Formula & Space group & Functional & Theoretical lowest direct bandgap [eV] & Theoretical energy gap including spin-orbit interaction [eV] \\
\hline
K₂GeSe₄ & P2₁/c & DFT-HSE06 & 2.79 & 2.70 \\